Crystal, Symmetry, System, Theory, Remark, γ_surf [J/m²]
Ca2LaIr, Pnma, "(110) slab, film thickness 8.9 Å", SevenNet-0 (machine-learned potential), -, 0.40
InAl3Sb4, R3m, "(11-20) slab, film thickness 8.8 Å", PET-OMAD-S+D3(BJ) (machine-learned potential), -, 0.77
Hf4NbC2N3, Cm, "(010) surface, 4.5 Å film", HSE, doubtful: it includes the strain energy of another functional's geometry, 1.76
Ti2IrO5, C2/m, "(001) surface, 9.7 Å film", vdW-DF2, doubtful: it includes the strain energy of another functional's geometry, 1.16
YScAg4, Cmmm, "(100) slab, film thickness 7.6 Å", HISS, doubtful: it includes the strain energy of another functional's geometry, 1.12
Co4NiCu, P3m1, "(11-20) slab, film thickness 4.9 Å", r²SCAN, -, 2.41
SrPtIn, Pnma, "(010) surface, 4.5 Å film", MACE-MPA-0 (machine-learned potential), -, 0.56
WNiSi, Pnma, "(001) slab, film thickness 3.5 Å", BEEF-vdW, doubtful: it includes the strain energy of another functional's geometry, 2.44
Zn2Cr3O8, C2/m, "(100) surface, 9.5 Å film", PBEsol+SOC, doubtful: it includes the strain energy of another functional's geometry, 0.52
Ba4AgGe, C2/c, "(001) slab, film thickness 6.2 Å", PET-OMAD-S (machine-learned potential), -, 0.12
Ir2Pt, P-3m1, "(0001) slab, film thickness 6.7 Å", HISS, doubtful: it includes the strain energy of another functional's geometry, 3.31
KAuC2, P4/mmm, "(110) slab, film thickness 12.0 Å", optB88-vdW, doubtful: it includes the strain energy of another functional's geometry, 0.27
NiAg2Cu4, I4mm, "(100) slab, film thickness 4.1 Å", GGA-PBEsol, "doubtful: the cells may differ in a second way, such as a distortion that only some of them made, so their differences needn't come from the stated change", 1.75
FeAs4, C2/m, "(110) slab, film thickness 10.5 Å", r²SCAN+rVV10, doubtful: it includes the strain energy of another functional's geometry, 1.56
AuHgS, C2/m, "(001) slab, film thickness 12.9 Å", r²SCAN, -, 0.73
NaYSSe, R3m, "(11-20) slab, film thickness 8.0 Å", MACE-MPA-0 (machine-learned potential), -, 0.70
BaLa2O2, I4/mmm, "(101) slab, film thickness 4.1 Å", MACE-MPA-0 (machine-learned potential), -, 0.41
CdSe, P42/mnm, "(001) surface, 8.6 Å film", GGA-PBEsol, -, 0.35
Au3Ag2In2, P-1, "(001) slab, film thickness 13.2 Å", r²SCAN, -, 0.77
WCr5, C2/m, "(100) slab, film thickness 8.6 Å", AM05, doubtful: it includes the strain energy of another functional's geometry, 3.85
MnSbTe, P21/c, "(001) surface, 8.9 Å film", GGA-PBEsol, doubtful, 0.72
TiSiGe, P2/c, "(001) slab, film thickness 6.3 Å", GGA-PBEsol, -, 1.85
β-U2N3, -, "(0001) slab, film thickness 11.3 Å", r²SCAN, doubtful: it includes the strain energy of another functional's geometry, 1.14
Pt4Pd5Zn, Pmmm, "(110) slab, film thickness 6.7 Å", HSE, doubtful: it includes the strain energy of another functional's geometry, 1.47